First-principles data

compound  space group  case  functional  remark  result
reaction HCOOH* → CHOH* + O* on Ru(0001) precovered with 1.3 DMPD per nm²  -  1.59 nm² cell, dmpd: 2,4-dimethylpentadienyl  rev-vdW-DF2  this method missed its lab check on clean surfaces' barriers; the clean surface's cell may differ in width  energy of the transition state less that on the clean surface, both relative to the gas 0.10 eV
ferroelectric Pca2_1 Hf₀.₅Zr₀.₅O₂(001) film sandwiched between Cr(110) electrodes under short-circuit conditions  -  8 cation planes thick, ordered alloy, bcc Cr strained to fit the film, abrupt single-domain model, polarization counted from cubic fluorite, polarized from bottom to top, with one O moved from the film's outermost layer into the electrode at the top interface, one per 79 Å², neutral cell, planes counted from the interface that the polarization points away from  r²SCAN+rVV10  not checked against measurements; the electrode is strained by up to 5.4%  out-of-plane polar cation-anion offset in cation plane 2 0.28 Å; out-of-plane polar cation-anion offset in cation plane 3 0.30 Å; out-of-plane polar cation-anion offset in cation plane 4 0.30 Å; out-of-plane polar cation-anion offset in cation plane 5 0.30 Å; out-of-plane polar cation-anion offset in cation plane 6 0.31 Å; out-of-plane polar cation-anion offset in cation plane 7 0.32 Å
reaction MoCp2Cl2* + Al* → MoCp2Cl* + AlCl* on Mo(110)  -  -  harmonic transition-state theory on optB88-vdW//rev-vdW-DF2  the same calculation in rev-vdW-DF2 missed its lab check on barriers; an adsorbate's ring lies on the surface, and has nearly left its metal; further bonds break past the saddle  log10 of the backward rate constant in s⁻¹ (300 °C, per site at unit coverages) -12.7
RuAl  Pm3̄m  random distribution of Ar on the Ru sublattice, 6.1 per 100 lattice sites, or 12% of the Ru sites  r²SCAN on PBEsol geometries  many defects may have changed form on relaxing  density of states at the Fermi level 0.55 states/(eV atom)